First-principles data

BeHg2Te3 (P3m1, no. 156) by DFT (PBEsol) → average volume per atom 30.2 A^3/atom